Computed values

r2SCAN + a Boltzmann size-effect model gives eta2-CuAl ((011) surface orientation, [01-1] transport direction, no grain boundaries, purely diffuse surface scattering) (remark: not checked against measurements; its bulk resistivity comes from a calculation that missed its lab check) a resistivity of a 5 nm wide square wire at 295 K of 29.0 μΩ cm, a resistivity of a 10 nm wide square wire at 295 K of 16.6 μΩ cm and a resistivity of a 20 nm wide square wire at 295 K of 10.3 μΩ cm. r2SCAN+rVV10 predicts that the band of the O-H stretch of weakly hydrogen-bonded OH bonded to Si (the lower in wavenumber of 2 such; one mode per cell) at the reacting site before the step O-HfCl3* + NH3 → O-HfCl2(NH2)* + HCl (earlier: HfCl4 binds at O-H and loses Cl as HCl) on α-cristobalite SiO2(101) with 4.9 single silanols per nm² (1.6 nm² cell) has an avg. bond length (stretching bonds) of 0.969 Å, a longitudinal interatomic force constant (Cartesian IFC) of the bond of 45.3 eV/Å² and a H-bond length d(H···Cl) of 2.26 Å. r²SCAN predicts that RuAl (#221) (relaxed [100] tensile loading at a fixed hydrostatic pressure of 8 GPa, with the pressurized crystal as the stress and strain reference) has a d(Ru–Ru) (most elongated Ru–Ru bond, tensile strain ε = 12.5%) of 3.316 Å, a d(Ru–Ru) (most elongated Ru–Ru bond, tensile strain ε = 15%) of 3.390 Å, a d(Ru–Ru) (most elongated Ru–Ru bond, tensile strain ε = 16.3%) of 3.429 Å, a d(Ru–Ru) (most elongated Ru–Ru bond, tensile strain ε = 17.5%) of 3.464 Å, a d(Ru–Ru) (most elongated Ru–Ru bond, tensile strain ε = 18.1%) of 3.482 Å and a d(Ru–Ru) (most elongated Ru–Ru bond, tensile strain ε = 18.8%) of 3.500 Å. rev-vdW-DF2 predicts that the surface reaction Ta(CH$_{3}$O)$_{2}$* + H* → Ta(CH$_{3}$O)* + CH$_{3}$OH* on the Si-terminated TaSi$_{2}$(10-12) surface (remark: this method missed its lab check; a lower path, on which other bonds change too, may exist) has an activation barrier with respect to the separately adsorbed reactants of 1.72 eV. harmonic transition-state theory on rev-vdW-DF2 predicts that surface decomposition of AlFI* to AlI* + F* on the Al termination of Al$_{3}$Ti(110) (remark: this method missed its lab check on barriers) has a 200 °C forward rate constant, log10(k/s⁻¹) of 7.0, a 300 °C forward rate constant, log10(k/s⁻¹) of 8.0, a 400 °C forward rate constant, log10(k/s⁻¹) of 8.8 and a log10 of the reverse rate constant in s⁻¹ at 300 °C, per site at unit coverages of 11.9. scalar-relativistic CCSD(T) predicts that a free pair of neutral sodium and titanium atoms (state: lowest found, energy reference: free atoms) (remark: not checked against measurements) has an interatomic potential at 0.9 Å of 86.77 eV, an interatomic potential at 1 Å of 59.76 eV, an interatomic potential at 1.1 Å of 40.10 eV, an interatomic potential at 1.2 Å of 26.72 eV, an interatomic potential at 1.3 Å of 17.73 eV and an interatomic potential at 1.4 Å of 11.82 eV. DD-PBE0 predicts that interstitial O$_{2}$ in a-InGaZnO with In:Ga:Zn = 1:3:6 (site beside a cavity, triplet O$_{2}$ when q = 0, no metal–O bond at either end, n-type limit with E$_{F}$ at the CBM, vs. O$_{2}$ gas) (remark: a learned potential made the glass; not checked against measurements, and a related check on crystals missed; without dispersion; one site in one model) has a formation energy in charge state 0 of 0.55 eV, a formation energy in charge state -1 of -0.29 eV and a formation energy in charge state -2 of -1.33 eV. harmonic transition-state theory on optB88-vdW//rev-vdW-DF2 predicts that the OH(a) → H(a) + O(a) step on a hexagonal MoSi$_{2}$(10-11) slab terminated by Si (remark: the same calculation in rev-vdW-DF2 missed its lab check on barriers) has a 200 °C forward rate constant, log10(k/s⁻¹) of 5.4, a 300 °C forward rate constant, log10(k/s⁻¹) of 6.8, a 400 °C forward rate constant, log10(k/s⁻¹) of 7.7 and a log10 of the reverse rate constant in s⁻¹ at 300 °C, per site at unit coverages of 3.3. GGA-PBEsol gives off-center C on the Al site in Zr$_{4}$Al$_{3}$ (#191) (remark: not checked against measurements) a ΔE$_{f}$ relative to the most stable C site (Zr-rich limit set by E$_{f}$ = 0 for a native defect) of 0.66 eV, a ΔE$_{f}$ relative to the most stable C site (Al-rich limit set by E$_{f}$ = 0 for a native defect) of 2.24 eV and a formation energy relative to the most stable C site, at the midpoint of the chemical potential range of 1.45 eV. B2GP-PLYP-D3(BJ)//ωB97X-D3(BJ) predicts that gaseous TiCpF (name: (cyclopentadienyl)fluorotitanium) (remark: not checked against measurements; a ground state's spin is unsure) has an EA_ad of 0.30 eV and an anion vertical electron detachment energy (VEDE) of 0.30 eV. PBEsol on HSE06 geometries gives Si on In's site next to interstitial O in bixbyite In2O3 (Ia-3) (charge +2, spin 1/2, on the In site with 6 O at a mean 2.19 Å, about C1 symmetry, nucleus: Si with 6 O at 1.73 to 1.92 Å, part of the defect, 1.87 Å from the atom with the most spin) a spin-up minus spin-down electron count in the atom's Voronoi cell of -0.006 electrons. ωB97X-D3(BJ) gives gaseous RhI(CO)3⁻ (doublet, anion of: tricarbonyliodorhodium) a zero-point vibrational energy (ZPVE) of 0.642 eV, a lowest harmonic wavenumber ν̃_min of 30 cm^-1 and a highest harmonic vibrational frequency of 2098 cm^-1. r2SCAN-D4//ωB97X-D3(BJ) predicts that the dissociation of CCl$_{2}$I$_{2}$ into CClI$_{2}$ and Cl in the gas phase (remark: not checked against measurements) has a BDE(0 K) of 2.64 eV. r²SCAN predicts that fluorine substituting for oxygen in amorphous InGaZnO$_{4}$ with a low density of 4.75 g/cm³ (on a threefold-coordinated O site with Ga (1.86, 1.89 Å) and In (2.23 Å) neighbors in the pristine host) (remark: a learned potential made the glass; not checked against measurements; one site in one model) has a ΔE for filling V_O with ½F$_{2}$ (q = 0 → +1, E$_{F}$ = E$_{CBM}$, negative if favorable) of -4.82 eV and a ΔE for filling V_O with ½F$_{2}$ (q = +2 → +1, E$_{F}$ = E$_{CBM}$, negative if favorable) of -4.95 eV. r2SCAN+rVV10 predicts that the reaction O(surface) + 2 HF(g) → 2 F(surface) + H2O(g) on reorganized form of the bare monoclinic HfO$_{2}$ (001) facet after removal of 8.5 O/nm² and addition of 2 F in place of each (1.05 nm² surface cell) (remark: not checked against measurements; a rebuilt layer, which a real surface needn't reach) has an average reaction energy from zero to this coverage of -2.17 eV and a coverage-averaged reaction energy, 5.7 nm⁻² → this coverage of -1.52 eV. GGA-PBEsol gives the band of the skeletal bend at C bonded to three C and Hf (mixed with the C-C stretch of CH3 bonded to C; skeletal bend at CH bonded to two C and Hf; the higher in wavenumber of 2 such; 4 modes per cell) at the reacting site after the step N-H* + Hf(MeCp)2Me(OMe) → N-Hf(MeCp)2(OMe)* + CH4 on β-Si$_{3}$N$_{4}$(0001) covered with NH$_{2}$ (6.0 nm⁻²) and NH (6.0 nm⁻²) (cell area 1.5 nm²) (remark: not checked against measurements; the product may have lower forms; less sure, as it couples to atoms that were held; rough, from few k-points) a per-cell infrared absorption intensity summed over x and y in the surface plane of 51 km/mol. CCSD(T)//ωB97X-D3(BJ) predicts that the gas-phase dissociative ionization e⁻ + RuCl3(NH2) → RuCl3⁺ + NH2 + 2 e⁻ (remark: not checked against measurements; some of this molecule's thresholds have a large triples correction) has a 0 K thermochemical threshold energy of 12.05 eV. r2SCAN+rVV10 gives the (110) surface of rutile (P42/mnm) SnO2 (bare, lowest termination found) (remark: not checked against measurements) a surface energy of 1.54 J/m². optB88-vdW//rev-vdW-DF2 gives SiFI3 adsorbed on the Si-terminated NiSi2(111) surface (remark: the same calculation in rev-vdW-DF2 missed its lab check) an adsorption energy E$_{ads}$ (negative = bound) of -0.81 eV and a formation energy (gas-phase reference states: HF, SiH$_{4}$, HI, H$_{2}$) of -4.08 eV. rev-vdW-DF2//r2SCAN+rVV10 gives the reaction O-H* + TiCl4 → O-TiCl3* + HCl on disordered RuO$_{2}$/Ru(0001) with 3.8 OH nm⁻², a stand-in for ruthenium's native oxide (1.57 nm² supercell) (remark: not checked against measurements; a structure isn't fully relaxed; its electronic state is in doubt; one patch of a glass that a learned potential made; other bonds change too) an adsorbed-product state energy with respect to the isolated reactants of -0.68 eV and a reaction energy including product desorption, relative to the separated reactants of -0.36 eV. transition-state theory on optB88-vdW//r2SCAN+rVV10 predicts that WF6 adsorbed on a full inhibitor layer of acetic acid (bound by AcOH → C2H3O2* + ½ H2; 5.6 per nm²), less one molecule per cell, on bare TiN(100) surface (1.78 nm² supercell) (remark: not checked against measurements; with estimated vibrations) has a molecular desorption activation energy from the local Arrhenius slope at 400 °C of 2.21 eV, a lg(k$_{des}$/s⁻¹), molecular desorption, T = 250 °C of -3.5, a lg(k$_{des}$/s⁻¹), molecular desorption, T = 400 °C of 1.3 and a lg(k$_{des}$/s⁻¹), molecular desorption, T = 550 °C of 4.3. r2SCAN on r2SCAN+rVV10 geometries predicts that the reaction Si-Si + NH3 → Si-NH2 + H-Si of one molecule with one Si-Si bond in hydrogenated a-Si containing 10 atomic percent hydrogen (represented by H$_{12}$Si$_{108}$) (for a typical Si–Si bond of 2.36 Å, with 4 Si neighbors on the attacked atom and 4 on the leaving atom, whose other bonds make angles of 88°, 102° and 111° with this bond) (remark: barely checked against measurements; a learned potential made the glass; other bonds change too; some cells of the glass have a lower form; probably about 0.2 eV too low, to judge by coupled cluster on molecules; a higher saddle may lie on the way) has an E$_{TS}$ (vs. free gas + empty glass) of 3.58 eV. HSE06-D3(BJ)//r2SCAN+rVV10 gives the etch step COF2(g) → COF (on 1 Mg and 1 O) + F (on 2 Mg) (COF2 breaking its C-F bond) on bare (100) surface of MgO (1.41 nm² surface cell) a theoretical pre-reaction bandgap of the thin slab with surface states of 4.86 eV, an energy of the highest occupied state of the initial slab, referenced to vacuum of -6.12 eV and a slab LUMO energy vs. vacuum before the reaction step of -1.26 eV. r2SCAN-D4//ωB97X-D3(BJ) predicts that the gas-phase dissociative ionization e⁻ + MeNHNH2 → CH3NNH2 + H⁺ + 2 e⁻ (parent molecule: methylhydrazine) has a 0 K thermochemical threshold energy of 16.66 eV.